DFT results

PBEsol on r2SCAN+rVV10 geometries run on short-circuited Al/BaTiO₃/Al heterostructure (tetragonal P4mm film, all layers (001)-oriented), 17 cation planes thick, ending in BaO, fcc Al strained to fit the film, abrupt single-domain model (remark: not checked against measurements; an electrode reconstructed; sensitive to spin; carriers spilled into the film in r2SCAN+rVV10, so barriers and fields reflect a pinned band edge, not the interface; rough, as the potential in the film isn't linear) finished: out-of-plane internal field E_int in the film (positive if parallel to the polarization) = 0.0 MV/cm
RPBE//rev-vdW-DF2 run on surface reaction Me-amd(ads) + CH₃OH(ads) → HMe-amd(ads) + CH₃O(ads) on Ru(0001), HMe-amd: N,N'-dimethylacetamidine, Me-amd: N,N'-dimethylacetamidinate (remark: not checked against measurements) finished: ΔE_rxn (species adsorbed separately) = -0.03 eV
HSE06 ΔSCF on r2SCAN geometries run on monoclinic HfO2 in P21/c, In on Hf's site next to interstitial H, charge 0, atom: O with 2 Hf at 2.01 to 2.03 Å and 1 In at 2.23 Å, 2.2 Å from the defect (remark: such values missed their lab check) finished: O 1s core-level shift relative to the same site in the perfect crystal = -0.35 eV, O 1s binding energy minus its site-averaged value in the defect-free lattice = -0.61 eV
rev-vdW-DF2 run on the reaction Si2H6* → SiH3SiH2* + H* on Si-terminated TiSi(210) (axes b < c < a) (remark: this method missed its lab check; the barrier may be far too high, as the path may not begin at the reactant's lowest pose) finished: energy of the activated complex relative to the reactant in the gas phase = -1.41 eV
r2SCAN+rVV10 run on In- and Ta-codoped o-Hf₀.₅Zr₀.₅O₂ (Pca2₁), In at 12.5% and Ta at 12.5% of the cation sublattice, stress-free, one quasi-random Hf12Zr12In4Ta4O64 cell, single domain, axis 1 the long one and 3 along the polarization as counted from fluorite finished: frozen-ion piezoelectric constant e33 = 0.62 C/m², internal-strain part of the piezoelectric stress constant e33 = -2.31 C/m², elastic stiffness coefficient C33, clamped-ion contribution = 436 GPa
r²SCAN run on a-InGaZnO₄ at a low density of 4.75 g/cm³, Zn atom (bonded to 4 O; 2.89 Å from the defect) at interstitial H (charge +1; as a hydroxyl; nearest metals In at 2.5 Å, In at 2.6 Å, In at 2.7 Å, Zn at 2.9 Å and Ga at 3.2 Å) (remark: not checked against measurements; a learned potential made the glass; without the cell's charged background, about 0.2 eV higher per unit of positive charge; with the core hole its sign may differ) finished: Zn 1s BE shift (initial state only) vs. mean Zn BE of the defect-free film = 0.46 eV, ΔEB(Zn 1s, initial state) with respect to the same site in the defect-free cell = 0.11 eV
r2SCAN+rVV10//rev-vdW-DF2 run on transfer of one hydrogen atom from AlH(CH₃)₂* to the surface, leaving Al(CH₃)₂*, on NiAl(110) (Al/Ni-terminated, 8.5 preadsorbed CO/nm²), 0.94 nm² cell (remark: the same calculation in rev-vdW-DF2 missed its lab check on clean surfaces' barriers; any barrier to entering the layer is left out) finished: energy of the activated complex relative to the reactant in the gas phase = -0.79 eV
PBEsol ΔSCF on r2SCAN+rVV10 geometries run on bare (110)-oriented molybdenum surface, surface Mo atom (bonded to 10 Mo, and to Sn of the adsorbate; level with the adsorbate-free surface's top heavy atom) beside reacted SnCl4 (split into Sn (on Mo) and 4 × Cl (on Mo)), coverage 0.89 per nm² (remark: its lab check passed, but had no case like this; other products may be lower) finished: Mo 3d5/2 core-level binding energy relative to EF (calibrated against one experimental peak) = 227.62 eV, XPS chemical shift of Mo 3d5/2 from the substrate component = -0.27 eV
r2SCAN+rVV10 run on otherwise Cl-covered Si(001)-2×1, reaction Si3H8(g) → Si2H5* + SiH3* (dissociative adsorption) at the two atoms of one dimer (bare Si and bare Si), 2.36 nm² cell finished: length of the new Si-Si bond in the product (shorter of two) = 2.35 Å, length of the new Si-Si bond in the product (longer of two) = 2.35 Å
r2SCAN+rVV10 run on cluster of 3 Mo atoms on freestanding single-layer MoS₂ with one S vacancy per 16 top-layer S sites, unreacted with the surface (remark: this method missed its lab check; rests on an intact structure that is metastable against reacting with the surface; the flat form isn't level) finished: energy of the heaped or upright form less the flat-lying form = 0.77 eV
rev-vdW-DF2 run on transition-state structure for H diffusing into CoSi₂(111) (Si termination), 2.0 H atoms/nm², between its most stable site up to 2.58 Å deep and that 2.58 to 5.16 Å deep finished: greatest distance moved by a host atom = 0.41 angstrom, elastic energy of the host crystal = 0.59 eV
ωB97M-V//ωB97X-D3(BJ) run on Co(O)H → CoH + O (gas phase) (remark: not checked against measurements; unsure, as CCSD(T) disagrees) finished: BDE at 0 K = 3.65 eV
RPBE//rev-vdW-DF2 run on adlayer of Me-amd on Ru/Si-terminated CsCl-type RuSi(110), 1.7 nm² cell, Me-amd: N,N'-dimethylacetamidinate (remark: not checked against measurements; a forced packing, past saturation) finished: E_f/adsorbate (mean) at 4.1 per nm², gas references CH₄, NH₃ and H₂ = 6.69 eV, E_f/adsorbate (mean) at 4.7 per nm², gas references CH₄, NH₃ and H₂ = 7.68 eV
GGA-PBEsol run on Hf2PbC in P63/mmc, r2SCAN structure finished: areal ballistic conductance for transport normal to the (0001) plane = 0.269 ×10¹⁵ S/m², areal ballistic conductance for transport normal to the (101̄0) plane = 0.655 ×10¹⁵ S/m², areal ballistic conductance for transport normal to the (112̄0) plane = 0.657 ×10¹⁵ S/m², areal ballistic conductance for transport normal to the (101̄1) plane = 0.649 ×10¹⁵ S/m²
r²SCAN run on Ti-substituted Pca2₁ HfO₂, 6.25% of cation sites, (001) film at +1% biaxial strain, one quasi-random Hf30Ti2O64 cell, single domain, axis 1 the long one and 3 along the polarization as counted from fluorite (remark: not checked against measurements) finished: out-of-plane d33,f of a substrate-clamped film = -5.19 pm/V
RPBE ΔSCF on r2SCAN+rVV10 geometries run on bare RuAl (110) substrate, O atom (bonded to Mo) of intact adsorbed MoO2Cl2, coverage 1.00 per nm² (remark: not checked against measurements; partly dissociated, with a bond stretched by over 18%; at best metastable, as a reacted form is lower) finished: ΔEB(O 1s) relative to Mo-bonded O in MoO₂Cl₂ gas with the surface's pre-adsorption work function added = -3.64 eV
LDA run on rock-salt GaN co-doped with 25 at.% Mg and 25 at.% Hf (cation basis), stress-free, one quasi-random Ga24Mg12Hf12N48 cell (remark: the same calculation in HSE06 missed its lab check) finished: calculated VBM–CBM gap (counting any defect levels) = 1.9 eV
HSE06 (partly with r2SCAN force constants) + T-matrix and Boltzmann transport run on c-BP, As incorporated on the P sublattice (As_P), neutral, 1e20 defects/cm³ (remark: the same calculation in r2SCAN missed its lab check) finished: mean phonon-defect scattering rate at 1.5 THz (mass perturbation only) = 0.073 ns⁻¹, mean phonon-defect scattering rate at 2 THz (mass perturbation only) = 0.25 ns⁻¹, mean phonon-defect scattering rate at 3 THz (mass perturbation only) = 1.7 ns⁻¹, mean phonon-defect scattering rate at 4 THz (mass perturbation only) = 8.4 ns⁻¹, mean phonon-defect scattering rate at 6 THz (mass perturbation only) = 170 ns⁻¹, mean phonon-defect scattering rate at 8 THz (mass perturbation only) = 85 ns⁻¹
CCSD(T)//ωB97X-D3(BJ) run on gas-phase dissociative electron attachment e⁻ + InH2(SiMe3) → InH2 + SiMe3⁻ (remark: not checked against measurements) finished: thermodynamic threshold energy at 0 K = 1.78 eV
optB88-vdW//rev-vdW-DF2 run on reaction C6H6* → CHCHCHCHCHCH* on W(110) (remark: not checked against measurements) finished: ΔE_rxn (species adsorbed separately) = -0.32 eV
r2SCAN+rVV10 run on a-GeO₂, reaction Ge-O + HF → Ge-F + H-O of one molecule with one Ge-O bond, lowest found in a search over such bonds (remark: barely checked against measurements; a learned potential made the glass; probably about 0.2 eV too low, to judge by coupled cluster on molecules; the attacked bond doesn't fully break) finished: transition-state energy relative to the gas-phase molecule and pristine glass = -0.28 eV
r²SCAN run on added fluorine atom in amorphous MoN, in one cell, at the highest saddle of the easiest endless path, with nearby atoms Mo 2.11, Mo 2.17, Mo 2.23, N 2.25 Å away (remark: a learned potential made the glass) finished: Bader charge on F = -0.77 e, approximate partial volume of F = 5.9 Å3, maximum host-atom displacement d_max (found for molybdenum) = 0.99 angstrom
RPBE ΔSCF on r2SCAN+rVV10 geometries run on bare cubic TaN(100), distorted, surface Ta atom (bonded to 5 N and H, and to C of the adsorbate; 0.7 Å below the adsorbate-free surface's top heavy atom) beside intact adsorbed SiMe3(NHSiMe3), coverage 0.65 per nm² (remark: its lab check passed, but had no case like this; the thin slab distorts; the surface is metastable, as it has a lower form; the slab is probably too thin, so it may be 0.4 eV off; at best metastable, as a reacted form is lower) finished: XPS chemical shift of Ta 4f7/2 from the substrate component = -0.18 eV
RPBE//rev-vdW-DF2 run on an adlayer of atomic Cl on Al/Rh-terminated RhAl(110), 1.01 nm² cell (remark: not checked against measurements) finished: integral formation energy per adsorbate at 8.9 nm⁻², referred to gaseous Cl₂ = -1.34 eV, integral formation energy per adsorbate at 11.9 nm⁻², referred to gaseous Cl₂ = -0.80 eV
r2SCAN+rVV10 run on SiO₂(101) (α-cristobalite, 4.9 single silanols/nm²), band of the bend of CH bonded to two C (mixed with the rock of CH3 bonded to O; the 2nd highest in wavenumber of 7 such; 2 modes per cell) at the reacting site after the step O-H* + SiPh(OMe)3 → O-SiPh(OMe)2* + MeOH, 1.6 nm² cell (remark: not checked against measurements; the product may have lower forms) finished: IR intensity per cell with the field normal to the surface = 1.5 km/mol
r2SCAN-D4//ωB97X-D3(BJ) run on gas-phase dissociative ionization e⁻ + SiHEt → SiEt⁺ + H + 2 e⁻ (remark: not checked against measurements) finished: thermodynamic threshold energy at 0 K = 9.98 eV
GGA-PBEsol run on otherwise H-terminated Ge(110), band of the twist of SiH2 bonded to C and Ge (mixed with the rock of CH3 bonded to Si; one mode per cell) at the reacting site after the step SiH3CH3(g) → SiH2CH3* + H* (at two bonded surface atoms (bare Ge and bare Ge)), 1.4 nm² cell (remark: the product may have lower forms) finished: vibrational frequency in the harmonic approximation = 569 cm-1
ωB97M-V/SMD//B3LYP-D4 run on first intermediate in the aqueous cleavage of the Si-N bond of SiF3-NHSiH3 (a cluster model of silicon nitride) by water (helped by H2PO4⁻), 3 further explicit waters, etchant at 1 mol/L, associative path; at this point: adduct finished: Wiberg bond index (WBI) for the Si-N bond to the departing group = 0.75, charge of the central Si in Knizia's intrinsic atomic orbital scheme = 1.95 e, partial charge on the leaving nitrogen from intrinsic atomic orbital analysis = -1.18 e, Wiberg bond index (WBI) for the new Si-O bond = 0.62
r2SCAN with semicore states run on amorphous InGaZnO_x (In/Ga/Zn molar ratio 2/2/1), O atom (bonded to 2 In and 1 Ga at 1.83 to 2.14 Å), defect-free, quenched sample 5 (remark: such values missed their lab check; a learned potential made the glass; the sign means little, as η is near 1) finished: nuclear quadrupole coupling constant C_Q of ¹⁷O = 5.25 MHz
HSE06 run on alpha-Si3N4 in P31c, interstitial P (remark: a lower state may be missing; this method missed its lab check on levels) finished: luminescence band width at 300 K for capture of a hole by the defect with charge -1 = 0.72 eV
PBE0-D3(BJ)/SMD//B3LYP-D4 run on aqueous Si-Si bond oxidation by H₂O₂ with added HCl in the Si(SiH₃)(OH)₂-SiH₃ cluster used to model silicon, 3 further explicit waters, etchant at 1 mol/L, its parts already together, multistep oxidation (remark: this method missed its lab check) finished: complexation free energy at 25 °C (reactant complex minus separated reactants) = 5.5 kJ/mol, Gibbs free energy change for forming the intermediate adduct from the separated reactants at 25 °C = 58.3 kJ/mol, ΔG(25 °C) for separated reactants → TS2 (Si–Si and O–O cleavage with Si–O formation and H transfer) = 72.9 kJ/mol, free energy of the product complex with respect to the isolated reactants at 25 °C = -521.3 kJ/mol
HSE06//r2SCAN+rVV10 run on hydroxylated m-ZrO₂(1̄11) (4.5 bridging OH nm⁻²) after exchange of 1.5 OH nm⁻² for Cl, reaction OH(surface) + 1/2 Cl2(g) → Cl(surface) + 1/2 O2(g) + 1/2 H2(g), 1.33 nm² cell (remark: not checked against measurements) finished: average reaction energy from zero to this coverage = 1.01 eV